First-principles data

r2SCAN+rVV10 predicts that CoSiTe4 in P4/mmm has a net magnetization of 0.00 μB/atom.

r²SCAN predicts that WReCN in P63/mmc has a net magnetization of 0.00 μB/atom.

r2SCAN+U predicts that CuCrTiO<sub>4</sub> in P2/m has a net magnetization of 0.00 μB/atom.

r2SCAN+U gives MgMn8V3W4O24 in R3 (remark: the magnetic order is undecided) a net magnetization of 0.03 μB/atom.

r²SCAN predicts that LiAg2VO4 in Cmce has a net magnetization of 0.00 μB/atom.

r²SCAN predicts that Fe<sub>2</sub>Al<sub>5</sub>Ge<sub>3</sub> in Amm2 has a net magnetization of 0.01 μB/atom.

r2SCANh gives AuI (gold(I) iodide) in P4<sub>2</sub>/ncm a net magnetization of 0.00 μB/atom.

r²SCAN gives CrHf<sub>4</sub>N<sub>3</sub> in Pbcm a net magnetization of 0.00 μB/atom.

r2SCAN+U+rVV10 predicts that MoF<sub>4</sub> (molybdenum tetrafluoride) in I4/m has a net magnetization of 0.00 μB/atom.

r²SCAN predicts that FeRh<sub>3</sub>O<sub>6</sub> in R3 has a net magnetization of 0.00 μB/atom.

r²SCAN predicts that Nb<sub>12</sub>Sb<sub>4</sub>H in P-4m2 has a net magnetization of 0.00 μB/atom.

r²SCAN predicts that CuSiO3 in Pnma has a net magnetization of 0.00 μB/atom.

r²SCAN predicts that Co<sub>3</sub>Ni in Fm-3m has a net magnetization of 1.60 μB/atom.

r2SCAN+rVV10 predicts that FeCN3H6S2 in C2/m has a net magnetization of 0.00 μB/atom.

r²SCAN gives MgMn<sub>2</sub>Rh<sub>2</sub>P<sub>4</sub> in P2<sub>1</sub>/m a net magnetization of 0.00 μB/atom.

r2SCAN+U+rVV10 predicts that Bi<sub>2</sub>FeO<sub>5</sub> in P4/nmm (remark: the magnetic order is undecided) has a net magnetization of 0.00 μB/atom.

r²SCAN predicts that SrCu<sub>4</sub>O<sub>3</sub> in Cm has a net magnetization of 0.00 μB/atom.

r2SCAN+rVV10 predicts that Mo<sub>3</sub>PN<sub>4</sub> in P-6m2 (remark: the magnetic order is undecided) has a net magnetization of 0.03 μB/atom.

r²SCAN predicts that Bi<sub>4</sub>Co<sub>2</sub>O<sub>9</sub> in P1 has a net magnetization of 0.00 μB/atom.

r²SCAN gives BaLa<sub>2</sub>Ga<sub>2</sub>As<sub>4</sub> in P2<sub>1</sub>/c a net magnetization of 0.00 μB/atom.

r2SCAN+rVV10 predicts that TaNF2 in P21/m has a net magnetization of 0.00 μB/atom.

r²SCAN predicts that Zn3CoTaN4 in Cmm2 has a net magnetization of 0.00 μB/atom.

r2SCAN+U predicts that Cu<sub>6</sub>B<sub>12</sub>O<sub>25</sub> in P1 (remark: the magnetic order is undecided) has a net magnetization of 0.09 μB/atom.

r2SCAN+rVV10 predicts that LiZnIn<sub>3</sub>Bi<sub>4</sub> in P3m1 has a net magnetization of 0.00 μB/atom.

r²SCAN gives Dy2PdGeO6 in P21/c (remark: 4f moments left out) a net magnetization of 0.00 μB/atom.

r²SCAN predicts that Fe<sub>3</sub>Co<sub>2</sub>Al<sub>8</sub> in I-43m has a net magnetization of 0.00 μB/atom.

r²SCAN gives InWN<sub>3</sub> in R3m (remark: the magnetic order is undecided) a net magnetization of 0.07 μB/atom.

r²SCAN predicts that Zr<sub>3</sub>Ti<sub>2</sub>Mn<sub>3</sub> in R-3m has a net magnetization of 0.11 μB/atom.

r2SCAN+rVV10 predicts that Mg<sub>5</sub>Se<sub>3</sub> in P4/nmm has a net magnetization of 0.00 μB/atom.

r²SCAN predicts that Y3SiH4 in P4/mmm has a net magnetization of 0.00 μB/atom.

r²SCAN predicts that Y<sub>2</sub>Cu<sub>2</sub>S<sub>3</sub> in R-3m has a net magnetization of 0.00 μB/atom.

r²SCAN predicts that ZrBe2C2 in P-3m1 has a net magnetization of 0.00 μB/atom.